PBEsol run on hexagonal zirconium digermanide (ZrGe₂) (space group P6₂22, no. 180) finished: heat of formation = -0.62 eV atom⁻¹
PBEsol run on tetragonal copper(I) perrhenate (CuReO₄) (space group I4₁cd, no. 110) finished: heat of formation = -1.32 eV atom⁻¹